We ran r2SCAN on HfTaMo14 (space group Cmmm) and found that its number of 5d electrons per hafnium atom in filled states is 3.1, its mean energy of the filled hafnium 5d states measured from the Fermi level is -2.31 eV, its number of 5d electrons per tantalum atom in filled states is 3.9, its mean energy of the filled tantalum 5d states measured from the Fermi level is -2.46 eV, its number of 4d electrons per molybdenum atom in filled states is 5.2 and its mean energy of the filled molybdenum 4d states measured from the Fermi level is -2.72 eV.
We ran r2SCAN+rVV10 on SnGeTe2 (space group R-3m) and found that its number of 5s electrons per tin atom in filled states is 1.9, its centroid of the occupied Sn 5s PDOS (E_VBM = 0) is -6.65 eV, its number of 5p electrons per tin atom in filled states is 2.0, its number of 4s electrons per germanium atom in filled states is 1.9, its centroid of the occupied Ge 4s PDOS (E_VBM = 0) is -7.82 eV and its number of 4p electrons per germanium atom in filled states is 2.1.